Simulation summary

Task: estimate the r²SCAN+rVV10 result for boron-doped wurtzite Al0.67Sc0.33N (16.7% of cation sites) ((0001) film at -3% biaxial strain, one quasi-random Al24Sc16B8N48 cell, single domain) (remark: this method missed its lab check).
Answer: d33,eff of a clamped film along the film normal 5.17 pm/V

Task: estimate the r2SCAN meta-GGA result for Mg-doped polar orthorhombic ZrO2 (Pca2₁) with Mg on 3.12% of cation sites and charge-compensating vacancies on 1.56% of O sites ((001) film at +1% biaxial strain, one quasi-random Zr31MgO63 cell, single domain, axis 1 the long one and 3 along the polarization as counted from fluorite) (remark: not checked against measurements).
Answer: d33,eff of a clamped film along the film normal -4.61 pm/V

Task: estimate the r²SCAN+rVV10 result for polar orthorhombic (Pca21) Hf0.5Zr0.5O2 with Ce on 12.5% of the cation sites ((001) film at -2% biaxial strain, one quasi-random Hf14Zr14Ce4O64 cell, single domain, axis 1 the long one and 3 along the polarization as counted from fluorite) (remark: not checked against measurements).
Answer: d33,eff of a clamped film along the film normal -2.38 pm/V

Task: estimate the r²SCAN+rVV10 result for N-doped Pca2₁ ZrO2 with N substituting on 3.12% of the anion sublattice and compensating O vacancies on 1.56% of O sites ((001) film at +2% biaxial strain, Zr32O61N2 cell, single domain, axis 1 the long one and 3 along the polarization as counted from fluorite) (remark: not checked against measurements).
Answer: d33,eff of a clamped film along the film normal -5.29 pm/V

Task: estimate the DFT-LDA result for Sc-doped polar orthorhombic Hf0.5Zr0.5O2 (Pca2₁) with Sc on 12.5% of cation sites and charge-compensating vacancies on 3.12% of O sites ((001) film at -2% biaxial strain, one quasi-random Hf14Zr14Sc4O62 cell, single domain, axis 1 the long one and 3 along the polarization as counted from fluorite) (remark: not checked against measurements; the polar phase is strongly distorted; functionals disagree widely).
Answer: d33,eff of a clamped film along the film normal 1.74 pm/V

Task: estimate the DFT-LDA result for lanthanum-doped wurtzite Al0.67Sc0.33N (8.33% of cation sites) ((0001) film at -2% biaxial strain, one quasi-random Al28Sc16La4N48 cell, single domain) (remark: the same calculation in r2SCAN+rVV10 missed its lab check).
Answer: d33,eff of a clamped film along the film normal 9.44 pm/V

Task: estimate the r²SCAN+rVV10 result for Sr-doped polar orthorhombic HfO2 (Pca2₁) with Sr on 3.12% of cation sites and charge-compensating vacancies on 1.56% of O sites ((111) film at 0% biaxial strain, one quasi-random Hf31SrO63 cell, single domain, axis 1 the long one and 3 along the polarization as counted from fluorite) (remark: not checked against measurements).
Answer: d33,eff of a clamped film along the film normal -2.27 pm/V

Q: What does r²SCAN+rVV10 give for wurtzite AlN with Zn on 16.7% of the cation sites and Hf on 16.7% of the cation sites ((0001) film at +2% biaxial strain, one quasi-random Al32Zn8Hf8N48 cell, single domain) (remark: this method missed its lab check)?
A: The d33,eff of a clamped film along the film normal is 12.43 pm/V.

Q: What does DFT (PBEsol) give for scandium-doped wurtzite AlN (8.33% of cation sites) ((0001) film at +3% biaxial strain, one quasi-random Al44Sc4N48 cell, single domain) (remark: not checked against measurements)?
A: The d33,eff of a clamped film along the film normal is 12.29 pm/V.

Task: estimate the DFT (PBEsol) result for lanthanum-doped wurtzite GaN (33.3% of cation sites) ((0001) film at -1% biaxial strain, one quasi-random Ga32La16N48 cell, single domain) (remark: the same calculation in r2SCAN+rVV10 missed its lab check).
Answer: d33,eff of a clamped film along the film normal 3.20 pm/V

Task: estimate the r²SCAN+rVV10 result for polar orthorhombic (Pca21) Hf0.5Zr0.5O2 with Er on 6.25% of the cation sites and compensating vacancies on 1.56% of the O sites ((001) film at +2% biaxial strain, one quasi-random Hf15Zr15Er2O63 cell, single domain, axis 1 the long one and 3 along the polarization as counted from fluorite) (remark: not checked against measurements).
Answer: d33,eff of a clamped film along the film normal -5.73 pm/V

Task: estimate the r²SCAN+rVV10 result for wurtzite-structure AlN containing 16.7 at.% zinc and 16.7 at.% silicon relative to total cations ((0001) film at -1% biaxial strain, one quasi-random Al32Zn8Si8N48 cell, single domain) (remark: this method missed its lab check).
Answer: d33,eff of a clamped film along the film normal 2.49 pm/V

Task: estimate the r2SCAN meta-GGA result for wurtzite Al0.75Sc0.25N:Si with 6.25% cation-site substitution and 2.08% of cation sites vacant for charge compensation ((0001) film at 0% biaxial strain, one quasi-random Al32Sc12Si3N48 cell, single domain) (remark: the same calculation in r2SCAN+rVV10 missed its lab check).
Answer: d33,eff of a clamped film along the film normal 8.80 pm/V

Q: What does DFT (PBEsol) give for Ba-doped polar orthorhombic Hf0.5Zr0.5O2 (Pca2₁) with Ba on 3.12% of cation sites and charge-compensating vacancies on 1.56% of O sites ((111) film at -1% biaxial strain, one quasi-random Zr16Hf15BaO63 cell, single domain, axis 1 the long one and 3 along the polarization as counted from fluorite) (remark: not checked against measurements)?
A: The d33,eff of a clamped film along the film normal is -3.17 pm/V.

Task: estimate the DFT-LDA result for polar orthorhombic (Pca21) HfO2 with Al on 12.5% of the cation sites and F on 6.25% of the anion sites (stress-free, one quasi-random Hf28Al4O60F4 cell, single domain, axis 1 the long one and 3 along the polarization as counted from fluorite) (remark: not checked against measurements; a more distorted form of the stress-free polar phase is lower).
Answer: effective piezoelectric coefficient d33,f of a clamped film along c -3.57 pm/V

Task: estimate the r2SCAN meta-GGA result for cerium-doped HfO2 in the polar Pca2_1 phase, Ce on 6.25% of cation sites ((111) film at +3% biaxial strain, one quasi-random Hf30Ce2O64 cell, single domain, axis 1 the long one and 3 along the polarization as counted from fluorite) (remark: not checked against measurements; functionals disagree widely).
Answer: d33,eff of a clamped film along the film normal -1.37 pm/V

Task: estimate the r2SCAN meta-GGA result for La-doped polar orthorhombic ZrO2 (Pca2₁) with La on 6.25% of cation sites and charge-compensating vacancies on 1.56% of O sites ((111) film at 0% biaxial strain, one quasi-random Zr30La2O63 cell, single domain, axis 1 the long one and 3 along the polarization as counted from fluorite) (remark: not checked against measurements).
Answer: d33,eff of a clamped film along the film normal -3.88 pm/V

Task: estimate the r²SCAN+rVV10 result for polar orthorhombic (Pca21) HfO2 with Sr on 6.25% of the cation sites and compensating vacancies on 3.12% of the O sites ((001) film at +2% biaxial strain, one quasi-random Hf30Sr2O62 cell, single domain, axis 1 the long one and 3 along the polarization as counted from fluorite) (remark: not checked against measurements).
Answer: d33,eff of a clamped film along the film normal -6.04 pm/V

Q: What does DFT-LDA give for boron-doped wurtzite GaN (4.17% of cation sites) ((0001) film at -3% biaxial strain, one quasi-random Ga46B2N48 cell, single domain) (remark: the same calculation in r2SCAN+rVV10 missed its lab check)?
A: The d33,eff of a clamped film along the film normal is 0.95 pm/V.

Task: estimate the r²SCAN+rVV10 result for titanium-doped Hf0.5Zr0.5O2 in the polar Pca2_1 phase, Ti on 6.25% of cation sites ((001) film at +1% biaxial strain, one quasi-random Hf15Zr15Ti2O64 cell, single domain, axis 1 the long one and 3 along the polarization as counted from fluorite) (remark: not checked against measurements).
Answer: d33,eff of a clamped film along the film normal -6.14 pm/V

Task: estimate the DFT (PBEsol) result for scandium-doped wurtzite AlN (16.7% of cation sites) ((0001) film at +2% biaxial strain, one quasi-random Al40Sc8N48 cell, single domain) (remark: not checked against measurements).
Answer: d33,eff of a clamped film along the film normal 13.27 pm/V

Q: What does r²SCAN+rVV10 give for Ca-doped polar orthorhombic HfO2 (Pca2₁) with Ca on 3.12% of cation sites and charge-compensating vacancies on 1.56% of O sites ((111) film at +1% biaxial strain, one quasi-random Hf31CaO63 cell, single domain, axis 1 the long one and 3 along the polarization as counted from fluorite) (remark: not checked against measurements)?
A: The d33,eff of a clamped film along the film normal is -1.33 pm/V.

Task: estimate the r²SCAN+rVV10 result for wurtzite GaN with Sc on 50% of the cation sites ((0001) film at -1% biaxial strain, one quasi-random Ga24Sc24N48 cell, single domain) (remark: this method missed its lab check).
Answer: d33,eff of a clamped film along the film normal 12.91 pm/V

Q: What does DFT-LDA give for gadolinium-doped wurtzite GaN (8.33% of cation sites) ((0001) film at +2% biaxial strain, one quasi-random Ga44Gd4N48 cell, single domain) (remark: the same calculation in r2SCAN+rVV10 missed its lab check)?
A: The d33,eff of a clamped film along the film normal is 4.58 pm/V.